First-principles data

3C-carborundum (F-43m), point defect Pd_C, charge +2 | r2SCAN meta-GGA | distance from Pd to Si (the 4 nearest Si) 2.23 Å | stretching force constant between Pd and Si (the 4 nearest Si) 13.5 eV/Å²
diamond cubic Si (Fd-3m), Pd on Si's site, neutral | r2SCAN meta-GGA (remark: rough, as its electronic state depends on the k-points) | distance from Pd to Si (the 2 nearest Si) 2.34 Å | distance from Pd to Si (the 3rd to 4th nearest Si) 2.36 Å